Simulation summary

formula; space group; system; functional; remark; result
beta-gallium sesquioxide; -; Mg_Ga-Mg_Ga associate, charge 0, spin 1, on the Ga site with 4 O at a mean 1.84 Å and the Ga site with 6 O at a mean 2.00 Å, about C1 symmetry, nucleus: Mg with 6 O at 2.01 to 2.13 Å, part of the defect, 2.08 Å from the atom with the most spin; DFT-HSE06; -; "e²qQ/h for ²⁵Mg -4.54 MHz; EFG asymmetry parameter η 0.82; Voronoi spin population of the atom -0.004 electrons; s-orbital spin population in the atom's PAW sphere -0.001 electrons; spin-up minus spin-down p occupation in the atom's PAW sphere -0.001 electrons"
MgO; Fm-3m; Li on Mg's site next to Li on Mg's site, charge -1, spin 1/2, about C2v symmetry, nucleus: Mg with 6 O at 2.06 to 2.14 Å, 4.78 Å from the atom with the most spin, mean of 2 alike; DD-PBE0 on HSE06 geometries; HSE06, which gave the structure, may spread the hole too far; "e²qQ/h for ²⁵Mg -1.73 MHz; Voronoi spin population of the atom 0.000 electrons"
HfO₂ (hafnium(IV) oxide); Pca2₁; Mg_Hf-V_O associate, charge -1, spin 1/2, on the O site with 3 Hf at a mean 2.10 Å, about C1 symmetry, nucleus: Mg with 6 O at 2.10 to 2.47 Å, part of the defect, 3.95 Å from the atom with the most spin; r2SCAN on HSE06 geometries; the electron may be partly the host's own; "e²qQ/h for ²⁵Mg -7.48 MHz; Voronoi spin population of the atom 0.122 electrons"
θ-aluminum(III) oxide; -; Mg_Al-Mg_Al associate, charge +1, spin 3/2, on the Al site with 4 O at a mean 1.77 Å and the Al site with 6 O at a mean 1.93 Å, about C1 symmetry, nucleus: Mg with 6 O at 1.96 to 2.12 Å, part of the defect, 2.06 Å from the atom with the most spin; DFT-HSE06; -; "e²qQ/h for ²⁵Mg 6.35 MHz; EFG asymmetry parameter η 0.84; Voronoi spin population of the atom -0.004 electrons; s-orbital spin population in the atom's PAW sphere -0.001 electrons; spin-up minus spin-down p occupation in the atom's PAW sphere -0.001 electrons; d-orbital spin population in the atom's PAW sphere -0.001 electrons"
GaP (gallium monophosphide); -; Mg_Ga-Mg_Ga associate, charge -1, spin 1/2, about C2v symmetry, nucleus: Mg with 4 P at 2.45 to 2.49 Å, part of the defect, 2.49 Å from the atom with the most spin, mean of 2 alike; DFT-HSE06; probably depends on the cell's size; "e²qQ/h for ²⁵Mg 6.12 MHz; EFG asymmetry parameter η 0.24; Voronoi spin population of the atom 0.030 electrons; s-orbital spin population in the atom's PAW sphere -0.001 electrons; spin-up minus spin-down p occupation in the atom's PAW sphere 0.005 electrons; d-orbital spin population in the atom's PAW sphere 0.003 electrons"
β-trisilicon tetranitride; P6₃/m; C_Si-Mg_Si associate, charge -1, spin 1/2, about C1 symmetry, nucleus: Mg with 4 N at 1.94 to 2.02 Å, part of the defect, 3.24 Å from the atom with the most spin; DFT-HSE06; -; "e²qQ/h for ²⁵Mg 6.54 MHz; EFG asymmetry parameter η 0.29; Voronoi spin population of the atom -0.002 electrons; s-orbital spin population in the atom's PAW sphere -0.001 electrons; spin-up minus spin-down p occupation in the atom's PAW sphere -0.001 electrons"
h-boron nitride; P6₃/mmc; Mg_B-N_B associate, at the measured lattice, charge 0, spin 1/2, about C1 symmetry, nucleus: Mg with 4 N at 1.88 to 2.20 Å, part of the defect, 2.83 Å from the atom with the most spin; PBEsol on HSE06 geometries; -; "e²qQ/h for ²⁵Mg 8.58 MHz; Voronoi spin population of the atom 0.013 electrons"
HfZrO₄ (hafnium zirconate); Pc; Mg_Hf-W_Hf associate, polar orthorhombic phase, Hf and Zr in alternate (001) planes, charge -2, spin 1, about C1 symmetry, nucleus: Mg with 6 O at 2.07 to 2.30 Å, part of the defect, 3.57 Å from the atom with the most spin; r2SCAN on HSE06 geometries; the sign means little, as η is near 1; e²qQ/h for ²⁵Mg -4.86 MHz
monoclinic zirconium(IV) oxide; P2₁/c; Mg_Zr-Y_Zr associate, charge 0, spin 1/2, about C1 symmetry, nucleus: Mg with 6 O at 1.98 to 2.30 Å, part of the defect, 2.3 Å from the atom with the most spin; PBEsol on HSE06 geometries; -; "e²qQ/h for ²⁵Mg 4.14 MHz; Voronoi spin population of the atom 0.003 electrons"
GaN (gallium mononitride); -; As_N-Mg_Ga associate, charge 0, spin 1/2, about C3v symmetry, nucleus: Mg with 4 N at 1.99 to 2.46 Å and 1 As at 2.52 Å, part of the defect, 2.52 Å from the atom with the most spin; DFT-HSE06; -; "e²qQ/h for ²⁵Mg 21.8 MHz; EFG asymmetry parameter η 0.00; Voronoi spin population of the atom 0.057 electrons; s-orbital spin population in the atom's PAW sphere -0.002 electrons; spin-up minus spin-down p occupation in the atom's PAW sphere 0.006 electrons; d-orbital spin population in the atom's PAW sphere 0.007 electrons"
C; Fd-3m; Mg on C's site next to Si on C's site, charge +1, spin 1/2, about Cs symmetry, nucleus: Mg with 9 C at 1.82 to 2.12 Å and 1 Si at 2.23 Å, part of the defect, 1.85 Å from the atom with the most spin; PBEsol on HSE06 geometries; probably depends on the cell's size; "e²qQ/h for ²⁵Mg -8.68 MHz; Voronoi spin population of the atom 0.020 electrons"
low quartz (silicon(IV) oxide); -; Ge_Si-Mg_Si associate, charge -1, spin 1/2, about C1 symmetry, nucleus: Mg with 4 O at 1.83 to 1.97 Å, part of the defect, 1.97 Å from the atom with the most spin; DD-PBE0 on HSE06 geometries; HSE06, which gave the structure, may spread the hole too far; "e²qQ/h for ²⁵Mg 18.2 MHz; Voronoi spin population of the atom -0.010 electrons"